Computed values

| Formula | Space group | System | Method | Remark | Result |
|---|---|---|---|---|---|
| ordered W₀.₅Mo₀.₅STe | Cm | ultrathin sheet, 1L | LDA | - | electron affinity (EA) 3.9 eV |
| WC-type NbN | P6̄m2 | S_N, 1/18 substitution | PBEsol | - | density of electronic states g(E) within roughly 0.4 eV on either side of the Fermi level 0.115 states/eV per atom |
| MoAlB MAB phase | - | neutral Va_Al, supercell size: 30 atoms, reference: pure elements | AM05 | doubtful: it includes the strain energy of another functional's geometry | defect formation enthalpy ΔHf 1.6 eV |
| (100) As1 Fe1 Li1 surface | P4/nmm | thickness t = 7.6 Å | revPBE | - | total magnetic moment per atom 0.6 μB per atom |
| InGaS2 | P63mc | sheet, 4 layers | rVV10 | - | electron band mass 0.21 m_e |
| S7 Se1 Sn3 Ti1 | Cm | neutral Sᵢ, supercell size: 24 atoms, reference: pure elements | r²SCAN | - | defect formation enthalpy ΔHf 0.8 eV |
| ordered Mg₀.₅Zn₀.₅O | P4/mmm | - | PET-OMat-S (machine-learned potential) | - | atomic volume 10 Å³/atom |
| 3R-MoS₂ | R3m | neutral Va_S (site 2 of 2), 36-atom simulation cell, +1.5% equibiaxial strain parallel to (0001) | PBE+D3(BJ) | - | mean outward relaxation of the nearest neighbours around the defect -0.008 Å; max. displacement of host atoms 0.072 Å |